DFT results

Formula  Space group  System  Functional  Remark  Result
Sr2MnHfO6  C2/m  at 600 K  r²SCAN+U  -  phonon thermal conductivity along the a axis 2.4 W/(m·K); b-direction phonon thermal conductivity kph 2.4 W/(m·K); phonon thermal conductivity parallel to c 2.6 W/(m·K)
MnO6Sr2Ta  P21/c  at 300 kelvin  r²SCAN+U  -  phonon thermal conductivity along the a axis 3.4 W/(m·K); b-direction phonon thermal conductivity kph 3.7 W/(m·K); phonon thermal conductivity parallel to c 3.2 W/(m·K)
CGa2Mo2  P63/mmc  at 600 kelvin  DFT (r2SCAN)  metallic, and in good metals electrons carry most of the heat; by r2SCAN, their part is 27 W/(m K) at 300 K; the lattice part leaves out scattering by electrons, so may be too high  lattice heat conductivity 4.0 W/(m·K); monoisotopic lattice thermal conductivity 4.1 W/(m·K); κph with boundary scattering for 100 nm grains 3.1 W/(m·K); lattice thermal diffusivity αL 1.5 mm²/s; heat capacity at constant volume (Cv) 2.74 MJ/(m³ K); anharmonic phonon line width in % of frequency (heat-capacity-weighted average) 2.7
Sr3Al2MoO9  P-3m1  at 300 K  DFT (r2SCAN)  -  lattice heat conductivity 8.3 W/(m·K); monoisotopic lattice thermal conductivity 8.3 W/(m·K); κph with boundary scattering for 100 nm grains 6.3 W/(m·K); lattice thermal diffusivity αL 3.0 mm²/s; heat capacity at constant volume (Cv) 2.79 MJ/(m³ K); anharmonic phonon line width in % of frequency (heat-capacity-weighted average) 1.9
RbS2Tm  R-3m  at 300 kelvin  r²SCAN+rVV10  -  lattice heat conductivity 5.0 W/(m·K); monoisotopic lattice thermal conductivity 5.1 W/(m·K); κph with boundary scattering for 100 nm grains 3.6 W/(m·K); lattice thermal diffusivity αL 3.3 mm²/s; heat capacity at constant volume (Cv) 1.50 MJ/(m³ K); anharmonic phonon line width in % of frequency (heat-capacity-weighted average) 1.5
B6CdHfO18Sr6  R-3  at 600 kelvin  DFT (r2SCAN)  -  phonon thermal conductivity along the a axis 0.98 W/(m·K); b-direction phonon thermal conductivity kph 0.98 W/(m·K); phonon thermal conductivity parallel to c 1.2 W/(m·K)
BeSe2Zn  Pna21  at 600 kelvin  DFT (r2SCAN)  -  phonon thermal conductivity along the a axis 6.5 W/(m·K); b-direction phonon thermal conductivity kph 6.6 W/(m·K); phonon thermal conductivity parallel to c 7.5 W/(m·K)
ruarsite (AsRuS)  P21/c  at 300 kelvin  DFT (r2SCAN)  -  lattice heat conductivity 32 W/(m·K); monoisotopic lattice thermal conductivity 34 W/(m·K); κph with boundary scattering for 100 nm grains 15 W/(m·K); lattice thermal diffusivity αL 15 mm²/s; heat capacity at constant volume (Cv) 2.22 MJ/(m³ K); anharmonic phonon line width in % of frequency (heat-capacity-weighted average) 0.30
Al10V  Fd-3m  at 300 kelvin  DFT (r2SCAN)  metallic, and in good metals electrons carry most of the heat; the lattice part leaves out scattering by electrons, so may be too high  lattice heat conductivity 2.1 W/(m·K); monoisotopic lattice thermal conductivity 2.1 W/(m·K); κph with boundary scattering for 100 nm grains 1.8 W/(m·K); lattice thermal diffusivity αL 0.99 mm²/s; heat capacity at constant volume (Cv) 2.18 MJ/(m³ K); anharmonic phonon line width in % of frequency (heat-capacity-weighted average) 2.3
BaO6W2  C2/m  at 300 kelvin  r²SCAN+U  -  phonon thermal conductivity along the a axis 4.0 W/(m·K); b-direction phonon thermal conductivity kph 4.4 W/(m·K); phonon thermal conductivity parallel to c 2.2 W/(m·K)
WC-type MoN  -  at 600 kelvin  DFT (r2SCAN)  metallic, and in good metals electrons carry most of the heat; the lattice part leaves out scattering by electrons, so may be too high  phonon thermal conductivity along the a axis 6.4 W/(m·K); b-direction phonon thermal conductivity kph 6.4 W/(m·K); phonon thermal conductivity parallel to c 9.3 W/(m·K)
BiMgO5V  P21/c  at 300 kelvin  DFT (r2SCAN)  -  lattice heat conductivity 2.9 W/(m·K); monoisotopic lattice thermal conductivity 2.9 W/(m·K); κph with boundary scattering for 100 nm grains 2.0 W/(m·K); lattice thermal diffusivity αL 1.3 mm²/s; heat capacity at constant volume (Cv) 2.25 MJ/(m³ K); anharmonic phonon line width in % of frequency (heat-capacity-weighted average) 2.9
Al2CaSe4  Cccm  at 600 kelvin  r²SCAN+rVV10  -  phonon thermal conductivity along the a axis 2.0 W/(m·K); b-direction phonon thermal conductivity kph 0.80 W/(m·K); phonon thermal conductivity parallel to c 0.83 W/(m·K)
Ba4O8RhSb  Cmmm  at 300 kelvin  DFT (r2SCAN)  -  phonon thermal conductivity along the a axis 4.5 W/(m·K); b-direction phonon thermal conductivity kph 2.8 W/(m·K); phonon thermal conductivity parallel to c 4.2 W/(m·K)
O4SSiY2  Pbcm  at 300 kelvin  DFT (r2SCAN)  -  lattice heat conductivity 3.9 W/(m·K); monoisotopic lattice thermal conductivity 3.9 W/(m·K); κph with boundary scattering for 100 nm grains 3.1 W/(m·K); lattice thermal diffusivity αL 1.8 mm²/s; heat capacity at constant volume (Cv) 2.20 MJ/(m³ K); anharmonic phonon line width in % of frequency (heat-capacity-weighted average) 1.7
NiO6Sr4  R-3c  at 300 kelvin  r²SCAN+U  -  phonon thermal conductivity along the a axis 4.1 W/(m·K); b-direction phonon thermal conductivity kph 4.1 W/(m·K); phonon thermal conductivity parallel to c 4.8 W/(m·K)
BiS2  C2/m  at 300 kelvin  r²SCAN+rVV10  -  phonon thermal conductivity along the a axis 1.7 W/(m·K); b-direction phonon thermal conductivity kph 2.5 W/(m·K); phonon thermal conductivity parallel to c 1.1 W/(m·K)
MgO4V2  I41/a  at 600 kelvin  r²SCAN+U  -  phonon thermal conductivity along the a axis 15 W/(m·K); b-direction phonon thermal conductivity kph 15 W/(m·K); phonon thermal conductivity parallel to c 15 W/(m·K)
CrFeO12V4  C2  at 600 kelvin  r²SCAN+U  -  phonon thermal conductivity along the a axis 1.8 W/(m·K); b-direction phonon thermal conductivity kph 2.1 W/(m·K); phonon thermal conductivity parallel to c 2.6 W/(m·K)
PtSeS  C2/m  at 600 K  r²SCAN+rVV10  -  phonon thermal conductivity along the a axis 1.9 W/(m·K); b-direction phonon thermal conductivity kph 42 W/(m·K); phonon thermal conductivity parallel to c 35 W/(m·K)
K2O6Se2Zn  R-3m  at 300 kelvin  DFT (r2SCAN)  -  lattice heat conductivity 1.8 W/(m·K); monoisotopic lattice thermal conductivity 1.8 W/(m·K); κph with boundary scattering for 100 nm grains 1.6 W/(m·K); lattice thermal diffusivity αL 0.79 mm²/s; heat capacity at constant volume (Cv) 2.26 MJ/(m³ K); anharmonic phonon line width in % of frequency (heat-capacity-weighted average) 6.2
Ba2SrAl2As4  C2/m  at 600 K  r²SCAN+rVV10  -  phonon thermal conductivity along the a axis 1.0 W/(m·K); b-direction phonon thermal conductivity kph 1.9 W/(m·K); phonon thermal conductivity parallel to c 0.89 W/(m·K)
CoO6PdPt2  Cmmm  at 600 kelvin  r²SCAN+U  -  lattice heat conductivity 11 W/(m·K); monoisotopic lattice thermal conductivity 12 W/(m·K); κph with boundary scattering for 100 nm grains 7.3 W/(m·K); lattice thermal diffusivity αL 3.4 mm²/s; heat capacity at constant volume (Cv) 3.40 MJ/(m³ K); anharmonic phonon line width in % of frequency (heat-capacity-weighted average) 2.2
In2SbP  I-42d  at 300 K  r²SCAN+rVV10  -  lattice heat conductivity 13 W/(m·K); monoisotopic lattice thermal conductivity 13 W/(m·K); κph with boundary scattering for 100 nm grains 4.5 W/(m·K); lattice thermal diffusivity αL 10 mm²/s; heat capacity at constant volume (Cv) 1.31 MJ/(m³ K); anharmonic phonon line width in % of frequency (heat-capacity-weighted average) 0.71